Calculated properties

Q: What does GGA-PBEsol give for tetragonal BaLi2SiS4 (space group #121) (on the lattice of Li2RaSiS4) (remark: without LO-TO splitting)?
A: The highest zone-center phonon is 493 cm⁻¹.

Q: What does HSE06 give for cubic Zn3HgS4 (space group #215)?
A: The computed smallest direct gap is 2.409 eV.

Q: What does PET-MAD-S 1.6+D3(BJ) (machine-learned potential) give for rhombohedral ScFrSe2 (space group #166)?
A: The lowest optical phonon at the zone centre (negative if imaginary) is 44.25 cm⁻¹.

Q: What does GGA-PBEsol give for Y2SnMoO8 (space group I-4)?
A: The static dielectric constant is 21.0.

Task: estimate the GGA-PBEsol result for orthorhombic AuPdAgMg (space group #47).
Answer: Poisson's ratio (Hill average) 0.322, longitudinal speed of sound in a polycrystal 4.227 km/s, transverse speed of sound in a polycrystal 2.166 km/s and elastic Debye temperature 286.6 K

Task: estimate the r²SCAN result for monoclinic YLaRbKS4 (space group #10).
Answer: static dielectric constant 12.1

Q: What does HLE17 give for tetragonal GaAlAs2O8 (space group #119)?
A: The hole mass (harmonic mean over directions) is 2.025 m_e.

Q: What does optB88-vdW give for cubic Zr3Te (space group #221)?
A: The density of states within about 0.2 eV of the Fermi level is 1.262 states/eV per atom.

Q: What does HSE06 give for trigonal GaB3As3Sb (space group #156)?
A: The formation energy is 0.08 eV per atom.

Q: What does r²SCAN give for CoCuPd8 (space group Cmmm) (at 6 GPa)?
A: The longest distance from Pd to its first shell of neighbours is 2.761 Å and the change in volume is -3.009 %.

Q: What does r2SCAN+rVV10 give for trigonal Mo2Nb2SSe7 (space group #156)?
A: The computed band gap is 0.00 eV.

Q: What does MGGAC give for Ta3WO6 (space group R3)?
A: The density of states within about 0.4 eV of the Fermi level is 0.521 states/eV per atom.

Task: estimate the LDA result for rhombohedral PbK2GeBr6 (space group #146) (remark: doubtful: it relaxed to a cell whose proportions differ from the given one's by over 8%).
Answer: hole mass (harmonic mean over directions) 0.263 m_e, shear modulus (Hill average) 6.40 GPa, Young's modulus (Hill average) 17.72 GPa, elastic constant C11 39.43 GPa and elastic constant C12 26.15 GPa

Q: What does GGA-PBEsol give for TiCo4Ge3 (space group I4/mmm)?
A: The density of states within about 0.2 eV of the Fermi level is 0.908 states/eV per atom, the spin polarisation near the Fermi level is -47.66 %, the shear modulus (Hill average) is 30.59 GPa, the Young's modulus (Hill average) is 86.89 GPa, the elastic constant C11 is 265.6 GPa and the elastic constant C12 is 118.2 GPa.

Q: What does WC give for AuCdCuZn (space group F-43m)?
A: The density of states within about 0.2 eV of the Fermi level is 0.246 states/eV per atom and the mean Fermi velocity is 13.78 10⁵ m/s.

Task: estimate the GGA-PBEsol result for cubic HgTa3 (space group #223).
Answer: lowest optical phonon at the zone centre (negative if imaginary) 63.75 cm⁻¹

Task: estimate the r²SCAN result for orthorhombic MoW2Ta3 (space group #35).
Answer: phonon-limited resistivity at 300 K 9.8 μΩ cm

Task: estimate the MACE-MPA-0 (machine-learned potential) result for cubic ZnPdAgMg (space group #216).
Answer: formation energy -0.41 eV per atom

Task: estimate the GGA-PBEsol result for tetragonal NbTaTi2N4 (space group #139).
Answer: density of states within about 0.2 eV of the Fermi level 0.432 states/eV per atom, shear modulus (Hill average) 175.6 GPa, Young's modulus (Hill average) 446.5 GPa, elastic constant C11 696.6 GPa, elastic constant C12 141.3 GPa and elastic constant C13 130.0 GPa

Task: estimate the GGA-PBEsol result for rhombohedral PbK2SeSO8 (space group #160) (remark: doubtful: the cell and its end members may not have kept one structure).
Answer: energy of mixing from K2PbS2O8 and K2PbSe2O8 in the R-3m structure 3.808 meV/atom

Task: estimate the PET-OMat-S (machine-learned potential) result for InAl2NP2 (space group Imm2) (at 8 GPa).
Answer: mean lattice thermal conductivity at 300 K 26.71 W/(m K) and mean lattice thermal conductivity at 300 K with a single isotope of each element 26.79 W/(m K)

Task: estimate the optB88-vdW result for tetragonal CdCa4Te5 (space group #139) (remark: doubtful: it includes the strain energy of another functional's geometry).
Answer: formation energy -1.50 eV per atom

Q: What does GGA-PBEsol give for triclinic CuGeF6 (space group #2)?
A: The largest spin moment on one atom is 0.750 μB.

Task: estimate the PBEsol+D3(BJ) result for cubic perovskite HgCsF3 (space group #221) (-3.6% biaxial strain in the (111) plane, other dimensions held).
Answer: computed band gap 0.89 eV